Computed values

C12H14N2NiO8 (P-1) / r2SCAN+rVV10 / energy of formation: -0.56 eV per atom
SrCa5Mg3 (P6_3/mcm) / r²SCAN / energy of formation: -0.01 eV per atom
Cs2AcNp2O7 (P2_1) / r2SCAN+U / energy of formation: -3.09 eV per atom
AgCuCdSiS4 (I-4) / r²SCAN / energy of formation: -0.60 eV per atom
CuNiS2 (Pmn21) / r²SCAN / energy of formation: -0.38 eV per atom
La2Pd3Si5 (Ibam) / r²SCAN / energy of formation: -0.87 eV per atom
Mn6NiRh5 (Immm) / r²SCAN / energy of formation: -0.41 eV per atom
Ba4Bi2N (I4/mmm) / r2SCAN+rVV10 / energy of formation: -1.03 eV per atom
RbTlSnF6 (P-31c) / r²SCAN / energy of formation: -2.70 eV per atom
Nb5Au4Si4 (I4/m) / r²SCAN / energy of formation: -0.42 eV per atom
BaNi2Ir (R-3m) / r²SCAN / energy of formation: -0.13 eV per atom
Rb2NbF7 (C2/c) / r²SCAN / energy of formation: -3.35 eV per atom